Computed values

Compound & Space group & Case & Method & Remark & Result \\
\hline
Zr2MoGe2 & P4/mbm, no. 127 & - & r²SCAN+D3(BJ)-ATM & - & density of states within about 0.2 eV of the Fermi energy 0.304 states/eV per atom \\
Mo2Ga2C & P63/mmc, no. 194 & +1.6% uniaxial deformation along [0001] & PBEsol & - & density of states within about 0.2 eV of the Fermi energy 0.392 states/eV per atom; energy difference ΔE with respect to the unstrained lattice 3.360 meV per atom; axial stress under uniaxial loading (tensile positive) 4.082 GPa \\
Pt2Ge3Se5 & R-3m, no. 166 & at a pressure of 12 GPa & PBEsol & doubtful & density of states within about 0.2 eV of the Fermi energy 0.393 states/eV per atom \\
RuTe5 & Cmmm, no. 65 & - & PBEsol & doubtful & density of states within about 0.2 eV of the Fermi energy 0.606 states/eV per atom \\